Relaxed structures from a DFT study of the reaction O-H* + Si(NMe2)4 → O-Si(NMe2)3* + HNMe2 (first ligand exchange) on α-cristobalite SiO2(101) with 4.9 single silanols per nm²

They can include metastable forms, forms that only their symmetry keeps from distorting, and reference structures, such as a clean host or a free molecule. Many lattices were held, and may come from another functional. Learned potentials proposed many of the starting structures, and made any amorphous part.

A slab (8 C, 40 H, 4 N, 64 O and 33 Si atoms), relaxed in r2SCAN+rVV10 with the first 40 atoms held:
149
Lattice="12.8567 0 0 -2.0524 12.6918 0 0 0 27.5" pbc="T T F"
H 7.08 2.814 6
H 3.353 5.987 6
H -0.375 9.16 6
H 8.755 12.333 6
H 1.73 0.184 6.474
H 10.859 3.357 6.474
H 7.132 6.53 6.474
H 3.405 9.703 6.474
O 5.86 1.102 7.332
O 2.133 4.275 7.332
O 11.262 7.448 7.332
O 7.535 10.621 7.332
Si 6.589 2.542 7.355
Si 2.862 5.715 7.355
Si -0.866 8.888 7.355
Si 8.264 12.061 7.355
Si 2.254 0.294 7.843
O 9.266 0.518 7.774
Si 11.383 3.467 7.843
O 5.539 3.691 7.774
Si 7.656 6.64 7.843
O 1.812 6.864 7.774
Si 3.929 9.813 7.843
O 10.942 10.037 7.774
O 0 2.816 7.898
O 9.129 5.989 7.898
O 5.402 9.162 7.898
O 1.675 12.335 7.898
Si 5.232 0.017 8.345
O 2.383 1.84 8.29
Si 1.505 3.19 8.345
O 11.512 5.013 8.29
Si 10.634 6.363 8.345
O 7.785 8.186 8.29
Si 6.907 9.536 8.345
O 4.058 11.358 8.29
O 7.806 2.577 8.414
O 4.078 5.75 8.414
O 0.351 8.923 8.414
O 9.48 12.096 8.414
Si 9.105 1.719 8.857
O 10.408 2.675 8.866
Si 5.378 4.89 8.852
O 6.679 5.848 8.867
Si 1.652 8.066 8.857
O 2.954 9.021 8.867
Si 10.782 11.24 8.855
O -0.774 12.197 8.867
O 5.24 0.686 9.805
O 1.519 3.837 9.823
O 10.647 7.008 9.824
O 6.91 10.16 9.832
O 5.187 4.288 10.341
O 8.922 1.158 10.364
O 1.465 7.507 10.365
O 10.606 10.677 10.363
Si 4.558 0.463 11.241
O 0.007 2.224 11.246
O 9.129 5.402 11.25
O 1.724 11.733 11.239
Si 0.822 3.626 11.256
Si 9.946 6.802 11.257
O 5.404 8.603 11.335
Si 6.217 10.004 11.28
O 3.523 1.67 11.544
O 5.244 11.264 11.537
O -0.177 4.856 11.566
O 8.953 8.038 11.567
Si 9.357 1.402 11.908
Si 5.627 4.544 11.879
Si 1.907 7.74 11.91
Si 11.053 10.922 11.904
O 10.824 0.797 12.208
O 9.483 2.978 12.249
O 7.095 3.948 12.188
O 5.739 6.122 12.178
O 3.364 7.121 12.208
O -0.332 10.339 12.206
O 2.021 9.309 12.274
O -1.707 12.495 12.257
O 5.719 0.527 12.355
Si 12.374 1.181 12.394
O 1.969 3.635 12.4
Si 8.641 4.347 12.388
O 11.095 6.809 12.4
Si 4.919 7.493 12.42
O 7.395 10.022 12.398
Si 1.226 10.707 12.4
Si 3.299 2.766 12.717
Si -0.427 5.955 12.733
Si 8.714 9.148 12.726
Si 4.971 12.326 12.744
O 4.56 3.775 12.829
O 0.826 6.97 12.846
O 9.986 10.142 12.844
O 8.294 0.646 12.864
O 1.498 11.412 13.847
O -0.213 1.864 13.855
O 8.892 5.027 13.853
O 5.177 8.026 13.93
H 0.714 1.846 14.141
O 2.96 1.994 14.116
O -0.768 5.191 14.135
O 8.379 8.395 14.137
O 4.583 11.542 14.075
H 3.295 1.09 14.205
H -0.423 4.295 14.239
H 9.813 5.008 14.154
H 8.705 7.493 14.244
H 6.101 8.197 14.164
H 2.417 11.372 14.171
H 5.039 11.506 15.018
H 7.244 12.433 15.434
H 5.763 0.771 15.459
H 2.168 9.37 15.478
H 3.922 9.451 15.483
H 6.974 10.03 15.685
C 3.044 9.502 16.125
H 8.135 0.856 16.173
C 5.563 1.378 16.347
H 4.499 1.657 16.331
H 6.144 2.307 16.26
C 6.6 12.599 16.306
N 5.637 11.494 16.414
H 0.88 11.023 16.538
C 6.363 10.225 16.573
H 5.67 9.391 16.7
H 3.064 8.643 16.818
N 2.949 10.781 16.812
H 7.243 12.669 17.194
H 7.03 10.252 17.445
C 1.617 11.018 17.351
Si 4.237 11.683 17.495
N 5.897 0.649 17.559
H 1.577 11.987 17.856
H 1.312 10.244 18.074
C 5.554 1.381 18.761
H 4.497 1.687 18.751
H 6.157 2.296 18.857
H 3.348 9.491 19.032
N 4.628 11.147 19.074
H 6.034 12.679 19.369
H 5.717 0.763 19.644
C 4.155 9.903 19.64
H 4.956 9.149 19.699
C 5.717 11.737 19.826
H 6.593 11.071 19.877
H 3.771 10.052 20.66
H 5.412 11.955 20.86

A slab (8 C, 40 H, 4 N, 64 O and 33 Si atoms), relaxed in r2SCAN+rVV10 with the first 40 atoms held:
149
Lattice="12.8567 0 0 -2.0524 12.6918 0 0 0 27.5" pbc="T T F"
H 7.08 2.814 6
H 3.353 5.987 6
H -0.375 9.16 6
H 8.755 12.333 6
H 1.73 0.184 6.474
H 10.859 3.357 6.474
H 7.132 6.53 6.474
H 3.405 9.703 6.474
O 5.86 1.102 7.332
O 2.133 4.275 7.332
O 11.262 7.448 7.332
O 7.535 10.621 7.332
Si 6.589 2.542 7.355
Si 2.862 5.715 7.355
Si -0.866 8.888 7.355
Si 8.264 12.061 7.355
Si 2.254 0.294 7.843
O 9.266 0.518 7.774
Si 11.383 3.467 7.843
O 5.539 3.691 7.774
Si 7.656 6.64 7.843
O 1.812 6.864 7.774
Si 3.929 9.813 7.843
O 10.942 10.037 7.774
O 0 2.816 7.898
O 9.129 5.989 7.898
O 5.402 9.162 7.898
O 1.675 12.335 7.898
Si 5.232 0.017 8.345
O 2.383 1.84 8.29
Si 1.505 3.19 8.345
O 11.512 5.013 8.29
Si 10.634 6.363 8.345
O 7.785 8.186 8.29
Si 6.907 9.536 8.345
O 4.058 11.358 8.29
O 7.806 2.577 8.414
O 4.078 5.75 8.414
O 0.351 8.923 8.414
O 9.48 12.096 8.414
Si 9.109 1.721 8.848
Si 5.38 4.892 8.846
O 10.409 2.678 8.866
O 6.679 5.851 8.866
Si 1.651 8.065 8.857
O 2.954 9.02 8.866
Si 10.775 11.236 8.85
O -0.774 12.187 8.869
O 5.235 0.666 9.819
O 1.557 3.804 9.841
O 10.684 7.007 9.821
O 6.884 10.186 9.831
O 8.94 1.144 10.347
O 5.209 4.281 10.329
O 10.514 10.652 10.332
O 1.472 7.484 10.355
O 9.239 5.311 11.204
Si 4.603 0.396 11.277
O 0.151 2.102 11.255
Si 0.921 3.526 11.296
Si 10.025 6.727 11.258
O 5.508 8.515 11.297
Si 6.285 9.934 11.31
O 1.82 11.646 11.263
O -0.113 4.723 11.635
O 8.992 7.913 11.609
O 3.58 1.586 11.657
Si 5.713 4.499 11.85
Si 11.096 10.798 11.836
O 5.275 11.111 11.763
Si 9.466 1.354 11.864
Si 1.966 7.672 11.89
O -0.289 10.155 11.895
O 10.924 0.712 12.098
O 7.186 3.876 12.1
O 3.439 7.045 12.112
O 9.595 2.919 12.249
O 5.845 6.067 12.195
O 5.812 0.471 12.346
Si 8.727 4.276 12.345
O 2.084 9.228 12.3
Si 1.205 10.591 12.343
O -1.62 12.352 12.259
Si 12.477 1.048 12.372
O 11.183 6.724 12.387
Si 4.984 7.422 12.377
O 7.504 9.951 12.375
O 2.055 3.534 12.453
Si 8.791 9.052 12.742
O 8.416 0.605 12.833
Si 3.411 2.716 12.815
O 4.671 3.737 12.815
Si -0.347 5.87 12.754
O 0.921 6.87 12.838
O 10.096 10.002 12.838
Si 5.067 12.332 12.802
O 8.929 4.972 13.812
O 1.166 11.256 13.799
O -0.177 1.7 13.855
O 5.186 7.994 13.886
H 6.532 1.953 14.066
H 9.838 4.947 14.148
H 0.709 1.601 14.23
O -0.705 5.175 14.188
H 6.108 8.091 14.165
O 8.419 8.334 14.162
O 3.202 2.076 14.284
H 8.724 7.425 14.277
O 4.802 11.833 14.307
H -0.305 4.315 14.361
H 1.901 11.187 14.468
H 3.956 1.608 14.725
C 6.398 2.134 15.13
H 5.926 3.117 15.232
H 3.986 9.449 15.439
H 7.386 2.186 15.613
H 6.903 12.447 15.633
N 5.525 1.116 15.745
H 2.275 9.071 15.668
Si 4.11 12.167 15.747
N 2.768 11.095 15.966
C 3.11 9.67 16.052
H 7.033 9.173 16.152
H 6.859 6.716 16.372
H 0.759 10.721 16.41
H 1.213 12.42 16.478
H 5.342 7.607 16.647
C 1.553 11.411 16.714
C 6.712 12.244 16.689
H 8.997 7.839 16.864
N 5.322 11.882 16.903
C 6.36 7.465 17.016
H 7.366 11.421 17.006
C 5.214 1.574 17.112
H 4.571 2.459 17.064
N 7.056 8.74 17.07
H 3.314 9.357 17.085
H 9.049 0.444 17.268
H 8.967 9.534 17.396
C 8.444 8.578 17.471
H 4.691 0.808 17.686
H 6.127 1.84 17.664
H 1.689 11.316 17.801
H 6.304 7.044 18.024
C 5.045 11.5 18.274
H 3.987 11.255 18.4
H 8.483 8.249 18.514
H 5.636 10.614 18.542
H 5.288 12.309 18.98

A slab (8 C, 40 H, 4 N, 64 O and 33 Si atoms), relaxed in r2SCAN+rVV10 with the first 40 atoms held:
149
Lattice="12.8567 0 0 -2.0524 12.6918 0 0 0 27.5" pbc="T T F"
H 7.08 2.814 6
H 3.353 5.987 6
H -0.375 9.16 6
H 8.755 12.333 6
H 1.73 0.184 6.474
H 10.859 3.357 6.474
H 7.132 6.53 6.474
H 3.405 9.703 6.474
O 5.86 1.102 7.332
O 2.133 4.275 7.332
O 11.262 7.448 7.332
O 7.535 10.621 7.332
Si 6.589 2.542 7.355
Si 2.862 5.715 7.355
Si -0.866 8.888 7.355
Si 8.264 12.061 7.355
Si 2.254 0.295 7.843
O 9.267 0.518 7.773
Si 11.383 3.467 7.843
O 5.539 3.691 7.773
Si 7.656 6.64 7.843
O 1.812 6.864 7.773
Si 3.929 9.813 7.843
O 10.941 10.037 7.773
O 0 2.816 7.898
O 9.129 5.989 7.898
O 5.402 9.162 7.898
O 1.675 12.335 7.898
Si 5.232 0.017 8.345
O 2.383 1.84 8.29
Si 1.505 3.19 8.345
O 11.512 5.013 8.29
Si 10.634 6.363 8.345
O 7.785 8.186 8.29
Si 6.907 9.536 8.345
O 4.058 11.358 8.29
O 7.806 2.577 8.414
O 4.078 5.75 8.414
O 0.351 8.923 8.414
O 9.481 12.096 8.414
Si 10.775 11.238 8.85
Si 9.106 1.721 8.85
O 10.409 2.676 8.865
Si 5.377 4.892 8.857
O 6.681 5.846 8.866
Si 1.65 8.068 8.86
O 2.957 9.017 8.866
O -0.773 12.187 8.867
O 5.269 0.616 9.842
O 1.551 3.831 9.822
O 10.663 7 9.826
O 6.932 10.166 9.828
O 8.912 1.156 10.349
O 10.519 10.667 10.338
O 5.179 4.329 10.362
O 1.447 7.541 10.378
O 0.09 2.128 11.182
O 9.174 5.333 11.211
O 5.465 8.494 11.233
Si 4.606 0.357 11.289
Si 0.871 3.548 11.25
Si 9.981 6.739 11.257
Si 6.252 9.913 11.263
O 1.746 11.645 11.271
O 3.591 1.582 11.585
O -0.165 4.744 11.576
O 8.97 7.949 11.598
O 5.24 11.124 11.594
Si 9.383 1.371 11.883
Si 5.632 4.522 11.907
Si 1.889 7.716 11.929
Si 11.025 10.854 11.862
O -0.369 10.204 12.018
O 10.858 0.762 12.121
O 7.113 3.931 12.153
O 3.373 7.126 12.157
Si 12.409 1.12 12.341
O 9.5 2.937 12.271
O 5.728 6.086 12.31
O -1.691 12.417 12.258
O 5.754 0.371 12.43
O 2.013 3.544 12.396
Si 8.661 4.311 12.37
O 11.134 6.724 12.394
Si 4.923 7.482 12.386
O 1.962 9.258 12.416
O 7.405 9.916 12.399
Si 1.137 10.657 12.413
Si 3.341 2.68 12.748
Si -0.403 5.849 12.734
O 8.334 0.591 12.825
O 4.588 3.711 12.844
O 0.86 6.854 12.838
Si 8.73 9.063 12.75
O 9.986 10.079 12.837
Si 5.053 12.232 12.77
O -0.216 1.859 13.782
O 8.899 5.03 13.819
O 5.142 8.203 13.838
O 1.224 11.463 13.805
H 0.684 1.794 14.139
O 3.019 1.905 14.146
O -0.739 5.083 14.136
H 3.256 0.963 14.167
H -0.469 4.155 14.193
H 9.805 4.974 14.158
H 8.69 7.398 14.247
H 6.05 8.201 14.173
O 8.42 8.323 14.17
H 4.885 10.534 14.202
O 4.941 11.498 14.209
H 0.125 8.951 14.68
H 1.258 11.021 14.73
H 11.258 8.585 14.81
H -1.44 12.148 14.792
H 2.952 9.428 15.058
H -0.391 7.374 15.293
C -0.621 8.448 15.298
H 10.724 10.674 15.485
C -1.858 11.706 15.708
H 3.165 11.891 15.781
C 2.479 9.377 16.046
H 10.08 12.255 15.952
H 1.903 8.452 16.102
N 1.611 10.542 16.259
H 1.738 1.086 16.508
C 2.414 11.739 16.562
H 1.773 12.622 16.599
N -0.612 8.957 16.655
H 3.282 9.328 16.793
N -0.923 11.762 16.817
H 10.2 8.576 17.09
Si 0.097 10.43 17.158
C 1.343 0.422 17.295
H 11.321 7.255 17.478
C 11.209 8.348 17.469
H 2.93 11.646 17.527
H 0.398 0.861 17.647
H 2.051 0.429 18.126
H 11.274 8.703 18.5
H 2.215 9.447 18.68
N 0.403 10.499 18.841
H -1.41 11.427 19.335
C 1.503 9.77 19.44
C -0.561 10.949 19.825
H 1.156 8.872 19.975
H 2.042 10.397 20.164
H -0.943 10.112 20.432
H -0.107 11.672 20.519

A slab (8 C, 40 H, 4 N, 64 O and 33 Si atoms), relaxed in r2SCAN+rVV10 with the first 40 atoms held:
149
Lattice="12.8567 0 0 -2.0524 12.6918 0 0 0 27.5" pbc="T T F"
H 7.08 2.814 6
H 3.353 5.987 6
H -0.375 9.16 6
H 8.755 12.333 6
H 1.73 0.184 6.474
H 10.859 3.357 6.474
H 7.132 6.53 6.474
H 3.405 9.703 6.474
O 5.86 1.102 7.332
O 2.133 4.275 7.332
O 11.262 7.448 7.332
O 7.535 10.621 7.332
Si 6.589 2.542 7.355
Si 2.862 5.715 7.355
Si -0.866 8.888 7.355
Si 8.264 12.061 7.355
Si 2.254 0.295 7.843
O 9.267 0.518 7.773
Si 11.383 3.467 7.843
O 5.539 3.691 7.773
Si 7.656 6.64 7.843
O 1.812 6.864 7.773
Si 3.929 9.813 7.843
O 10.941 10.037 7.773
O 0 2.816 7.898
O 9.129 5.989 7.898
O 5.402 9.162 7.898
O 1.675 12.335 7.898
Si 5.232 0.017 8.345
O 2.383 1.84 8.29
Si 1.505 3.19 8.345
O 11.512 5.013 8.29
Si 10.634 6.363 8.345
O 7.785 8.186 8.29
Si 6.907 9.536 8.345
O 4.058 11.358 8.29
O 7.806 2.577 8.414
O 4.078 5.75 8.414
O 0.351 8.923 8.414
O 9.481 12.096 8.414
Si 9.105 1.72 8.853
O 10.408 2.675 8.864
Si 5.378 4.89 8.851
O 6.679 5.848 8.865
Si 1.651 8.065 8.855
O 2.954 9.02 8.866
Si 10.783 11.239 8.856
O -0.774 12.197 8.865
O 5.246 0.683 9.807
O 1.528 3.831 9.825
O 10.662 7.015 9.819
O 6.891 10.17 9.831
O 5.183 4.292 10.34
O 8.921 1.15 10.356
O 1.455 7.487 10.352
O 10.609 10.674 10.363
Si 4.569 0.443 11.244
O 0.043 2.196 11.246
O 9.154 5.385 11.214
Si 9.965 6.788 11.249
O 1.742 11.709 11.226
Si 0.846 3.604 11.263
O 5.427 8.572 11.321
Si 6.226 9.982 11.291
O 3.533 1.644 11.563
O -0.164 4.824 11.581
O 8.965 8.014 11.567
O 5.242 11.218 11.617
Si 9.378 1.394 11.891
Si 5.644 4.533 11.874
Si 1.917 7.71 11.891
Si 11.067 10.902 11.903
O 7.118 3.933 12.146
O 10.843 0.782 12.178
O 9.508 2.97 12.231
O 5.762 6.106 12.2
O 3.378 7.084 12.156
O 2.042 9.279 12.243
O -0.315 10.317 12.189
O -1.692 12.472 12.271
O 5.731 0.502 12.358
Si 12.392 1.16 12.391
O 1.995 3.615 12.406
Si 8.661 4.339 12.358
O 11.113 6.789 12.39
Si 4.923 7.473 12.408
O 7.421 9.998 12.389
Si 1.246 10.675 12.381
Si 3.325 2.748 12.732
Si -0.414 5.934 12.737
Si 8.733 9.12 12.729
O 4.592 3.752 12.828
O 0.846 6.943 12.838
O 10.007 10.114 12.843
Si 4.991 12.332 12.779
O 8.321 0.642 12.856
O 8.901 5.036 13.816
O 1.539 11.364 13.832
O -0.223 1.848 13.854
O 5.131 8.032 13.915
O 3.009 1.995 14.146
H 9.814 4.998 14.14
O -0.769 5.188 14.144
O 8.395 8.371 14.139
H 2.472 11.345 14.107
H 3.352 1.097 14.245
H 0.691 1.815 14.173
H 8.706 7.463 14.241
H 6.046 8.185 14.189
O 4.62 11.638 14.175
H -0.41 4.302 14.277
H 7.035 2.311 14.44
H 9.552 2.187 14.841
H 7.285 10.685 14.985
H 5.166 11.708 15.046
H 7.591 12.406 15.251
C 6.942 2.427 15.528
H 6.945 3.506 15.741
C 7.323 11.471 15.746
H 5.972 2.025 15.829
C 9.326 2.289 15.913
H 5.218 9.664 16.058
N 8.017 1.756 16.239
H 9.385 3.36 16.158
H 3.317 11.862 16.189
N 6.008 11.594 16.39
H 10.104 1.768 16.474
H 8.109 11.21 16.467
H 4.378 0.568 16.638
C 5.547 10.295 16.893
C 2.97 12.456 17.033
Si 7.764 0.408 17.258
H 6.347 9.761 17.423
H 4.71 10.428 17.579
H 2.337 11.816 17.663
N 6.139 0.29 17.793
N 8.883 0.576 18.544
H 8.85 2.673 18.542
H 5.149 2.007 18.564
C 5.699 1.115 18.904
H 6.982 11.2 18.884
C 9.239 1.848 19.14
H 10.33 1.958 19.215
C 7.233 12.145 19.366
H 6.554 1.447 19.497
H 8.318 12.157 19.54
H 5.03 0.547 19.565
H 8.832 1.945 20.16
H 6.742 12.159 20.352

A slab (8 C, 40 H, 4 N, 64 O and 33 Si atoms), relaxed in r2SCAN+rVV10 with the first 40 atoms held:
149
Lattice="12.8567 0 0 -2.0524 12.6918 0 0 0 27.5" pbc="T T F"
H 7.08 2.814 6
H 3.353 5.987 6
H -0.375 9.16 6
H 8.755 12.333 6
H 1.73 0.184 6.474
H 10.859 3.357 6.474
H 7.132 6.53 6.474
H 3.405 9.703 6.474
O 5.86 1.102 7.332
O 2.133 4.275 7.332
O 11.262 7.448 7.332
O 7.535 10.621 7.332
Si 6.589 2.542 7.355
Si 2.862 5.715 7.355
Si -0.866 8.888 7.355
Si 8.264 12.061 7.355
Si 2.254 0.295 7.843
O 9.267 0.518 7.773
Si 11.383 3.467 7.843
O 5.539 3.691 7.773
Si 7.656 6.64 7.843
O 1.812 6.864 7.773
Si 3.929 9.813 7.843
O 10.941 10.037 7.773
O 0 2.816 7.898
O 9.129 5.989 7.898
O 5.402 9.162 7.898
O 1.675 12.335 7.898
Si 5.232 0.017 8.345
O 2.383 1.84 8.29
Si 1.505 3.19 8.345
O 11.512 5.013 8.29
Si 10.634 6.363 8.345
O 7.785 8.186 8.29
Si 6.907 9.536 8.345
O 4.058 11.358 8.29
O 7.806 2.577 8.414
O 4.078 5.75 8.414
O 0.351 8.923 8.414
O 9.481 12.096 8.414
Si 9.107 1.721 8.852
O 10.409 2.677 8.864
Si 5.377 4.891 8.857
O 6.681 5.845 8.866
Si 1.651 8.067 8.856
O 2.956 9.019 8.867
Si 10.775 11.238 8.851
O -0.773 12.187 8.868
O 5.273 0.624 9.838
O 1.54 3.84 9.819
O 10.668 7.003 9.824
O 6.927 10.17 9.827
O 10.517 10.672 10.341
O 8.925 1.155 10.353
O 5.176 4.327 10.361
O 1.45 7.516 10.364
O 0.114 2.119 11.189
O 9.187 5.334 11.211
O 5.486 8.493 11.245
Si 4.616 0.366 11.287
Si 0.873 3.552 11.253
Si 9.988 6.742 11.257
Si 6.264 9.918 11.271
O 1.755 11.654 11.266
O 3.595 1.585 11.586
O -0.172 4.734 11.601
O 8.974 7.949 11.598
O 5.245 11.121 11.614
Si 9.398 1.372 11.887
Si 5.64 4.516 11.904
Si 1.905 7.703 11.908
Si 11.035 10.845 11.864
O -0.357 10.195 11.999
O 10.874 0.769 12.133
O 7.123 3.923 12.136
O 3.388 7.114 12.143
Si 12.429 1.115 12.35
O 9.511 2.939 12.272
O 5.742 6.078 12.307
O -1.682 12.405 12.275
O 5.765 0.38 12.423
O 2.029 3.568 12.384
Si 8.668 4.31 12.364
O 11.143 6.735 12.393
Si 4.936 7.475 12.387
O 1.983 9.251 12.365
O 7.429 9.931 12.393
Si 1.151 10.645 12.387
Si 3.344 2.688 12.743
Si -0.397 5.861 12.743
O 8.348 0.594 12.829
O 4.603 3.703 12.849
O 0.874 6.858 12.831
Si 8.741 9.062 12.754
O 10.012 10.061 12.849
Si 5.06 12.241 12.78
O -0.176 1.851 13.79
O 8.89 5.031 13.815
O 5.137 8.184 13.845
O 1.252 11.416 13.799
H 0.746 1.84 14.094
O 2.979 1.922 14.137
H 3.206 0.979 14.185
H 9.79 4.973 14.168
O -0.732 5.138 14.166
H 8.674 7.393 14.243
H 6.047 8.217 14.174
O 8.41 8.32 14.166
H 4.768 10.581 14.23
O 4.952 11.528 14.229
H -0.435 4.224 14.267
H 0.15 8.644 14.645
H 1.157 10.894 14.666
H 2.759 9.117 14.82
H -1.726 12.542 15.186
H -1.205 10.866 15.282
C 0.28 8.771 15.728
C 2.595 9.457 15.849
C -1.441 11.746 15.881
N 1.201 9.874 16.029
H 3.265 10.295 16.046
H 4.169 0.532 16.135
H 0.66 7.82 16.123
H -0.699 8.949 16.177
H 3.731 12.546 16.418
H 1.535 1.559 16.501
H 2.867 8.625 16.515
H 10.529 11.514 16.493
N -0.304 12.16 16.686
C 4.87 0.218 16.911
C 1.556 0.78 17.277
Si 0.815 11.021 17.308
H 5.139 1.108 17.5
H 0.609 0.845 17.834
N 2.207 11.902 17.762
H 2.373 1.011 17.964
H 1.348 8.41 18.277
H 4.005 11.012 18.461
N 0.163 10.112 18.608
C 3.079 11.476 18.837
C 0.667 8.82 19.025
H -0.154 8.102 19.165
H -1.097 11.669 19.226
H 2.57 10.752 19.477
H 3.372 12.331 19.46
C -0.693 10.727 19.601
H -1.54 10.07 19.846
H 1.214 8.879 19.979
H -0.155 10.937 20.541

A slab (8 C, 40 H, 4 N, 64 O and 33 Si atoms), relaxed in r2SCAN+rVV10 with the first 40 atoms held:
149
Lattice="12.8567 0 0 -2.0524 12.6918 0 0 0 27.5" pbc="T T F"
H 7.08 2.814 6
H 3.353 5.987 6
H -0.375 9.16 6
H 8.755 12.333 6
H 1.73 0.184 6.474
H 10.859 3.357 6.474
H 7.132 6.53 6.474
H 3.405 9.703 6.474
O 5.86 1.102 7.332
O 2.133 4.275 7.332
O 11.262 7.448 7.332
O 7.535 10.621 7.332
Si 6.589 2.542 7.355
Si 2.862 5.715 7.355
Si -0.866 8.888 7.355
Si 8.264 12.061 7.355
Si 2.254 0.294 7.843
O 9.266 0.518 7.774
Si 11.383 3.467 7.843
O 5.539 3.691 7.774
Si 7.656 6.64 7.843
O 1.812 6.864 7.774
Si 3.929 9.813 7.843
O 10.942 10.037 7.774
O 0 2.816 7.898
O 9.129 5.989 7.898
O 5.402 9.162 7.898
O 1.675 12.335 7.898
Si 5.232 0.017 8.345
O 2.383 1.84 8.29
Si 1.505 3.19 8.345
O 11.512 5.013 8.29
Si 10.634 6.363 8.345
O 7.785 8.186 8.29
Si 6.907 9.536 8.345
O 4.058 11.358 8.29
O 7.806 2.577 8.414
O 4.078 5.75 8.414
O 0.351 8.923 8.414
O 9.48 12.096 8.414
Si 1.649 8.064 8.849
Si 9.107 1.72 8.855
O 10.41 2.675 8.866
Si 5.378 4.892 8.854
O 6.68 5.849 8.866
O 2.953 9.018 8.869
Si 10.78 11.239 8.853
O -0.772 12.192 8.868
O 5.247 0.647 9.829
O 1.541 3.847 9.816
O 10.671 7.012 9.821
O 6.909 10.162 9.836
O 1.427 7.46 10.33
O 8.93 1.158 10.361
O 5.19 4.313 10.352
O 10.572 10.674 10.353
O 0.131 2.135 11.206
O 9.195 5.352 11.213
Si 4.609 0.419 11.29
Si 0.873 3.575 11.252
Si 9.992 6.763 11.257
O 5.459 8.547 11.317
Si 6.266 9.952 11.302
O 1.78 11.692 11.316
O 3.585 1.629 11.614
O -0.182 4.751 11.591
O 8.984 7.973 11.596
O 5.279 11.184 11.644
Si 9.425 1.383 11.89
Si 5.671 4.537 11.884
Si 1.922 7.655 11.856
Si 11.08 10.861 11.88
O 10.899 0.773 12.127
O 7.144 3.924 12.132
O 3.391 7.026 12.063
O -0.307 10.226 12.071
O 5.79 6.104 12.248
O 2.043 9.215 12.242
O 9.54 2.953 12.26
O -1.646 12.422 12.285
O 5.787 0.475 12.393
Si 12.451 1.123 12.362
O 2.028 3.622 12.384
Si 8.687 4.319 12.361
O 11.149 6.758 12.391
Si 4.912 7.456 12.389
O 7.449 9.949 12.408
Si 1.235 10.61 12.396
Si 3.351 2.763 12.747
Si -0.395 5.877 12.737
O 4.623 3.755 12.842
O 0.883 6.866 12.821
Si 8.769 9.082 12.761
O 10.04 10.085 12.847
Si 5.061 12.319 12.79
O 8.39 0.613 12.86
O -0.168 1.845 13.809
O 8.906 5.031 13.817
O 4.98 8.054 13.896
O 1.488 11.238 13.864
H 0.749 1.821 14.125
O 2.975 2.064 14.173
H 9.813 4.995 14.157
O -0.732 5.153 14.16
H 8.658 7.395 14.223
O 8.5 8.347 14.186
H 5.833 8.363 14.222
H -0.421 4.244 14.267
H -0.331 8.833 14.349
O 4.849 11.666 14.258
H 3.46 1.269 14.425
H 3.967 11.298 14.4
H 1.225 10.672 14.678
H 2.149 8.424 14.763
H -0.511 11.98 15.113
C -0.354 8.94 15.441
H -1.249 9.503 15.711
H 10.687 11.872 15.729
H 4.821 0.426 15.839
C 2.036 8.774 15.792
H -0.435 7.928 15.86
N 0.851 9.633 15.913
C -1.148 12.201 15.973
H 0.866 0.604 16.094
H 2.939 9.33 16.053
H 1.97 7.891 16.444
H 3.203 0.677 16.56
C 4.227 0.359 16.767
H 4.229 11.305 16.896
N -0.658 11.559 17.177
Si 0.81 10.691 17.32
N 2.187 11.714 17.321
H 4.661 1.082 17.473
C 3.516 11.298 17.733
H -0.064 8.1 17.951
H 3.486 10.292 18.155
H 10.35 11.632 18.182
C -1.452 11.899 18.341
H 3.914 11.977 18.503
H 0.636 0.285 18.564
N 0.908 9.777 18.763
C 0.235 8.504 18.919
H -1.096 11.358 19.219
H 0.894 7.769 19.402
H -0.672 8.591 19.54
H 1.798 11.311 19.88
C 1.351 10.327 20.028
H 2.099 9.675 20.501
H 0.516 10.435 20.738
